First-principles data

1. RhIr3O8 (Cmmm), +1% biaxial strain in the (001) plane: DFT (PBEsol) electronic density of states near the Fermi level (within about 0.4 eV) 0.478 states/eV per atom